Li5AgO2S (P4/mmm) (+1.5% uniaxial strain along [100]) was studied in DFT-PBEsol, where its volume equals 13.0 Å³/atom. Within DFT-r2SCAN, orthorhombic Hg5S3SeTe (Imm2) is found to have a formation energy of -0.19 eV/atom. Within optB88-vdW, V4CN3 (P3m1) (at 1.5 GPa) is found to have a volume of 10.9 Å³/atom. Ba2ZrSnS6 (P4/mmm) was studied in MACE-MPA-0 (machine-learned potential), where its lowest optical phonon at the zone centre (negative if imaginary) equals -61.60 cm⁻¹. tetragonal Ba2TiSnO6 (P4/mmm) (+4.5% uniaxial deformation along [110]) was studied in DFT-r2SCAN (remark: doubtful), where its hole mass (harmonic mean over directions) equals 1.175 m_e. cubic K3FeF6 (Fm-3m) was studied in DFT-PBEsol, where its density equals 2.811 g/cm³, its mean distance to the nearest neighbour equals 2.229 Å, its lattice constant a equals 8.787 Å and its mean distance from the Fe site to its 6 nearest neighbours equals 1.944 Å. tetragonal Na2PtH4 (I4/mmm) was studied in DFT-PBE, where its calculated band gap equals 2.11 eV. tetragonal LuTaO4 (I-4m2) was studied in MACE-MPA-0+D3(BJ) (machine-learned potential), where its formation energy equals -3.46 eV/atom.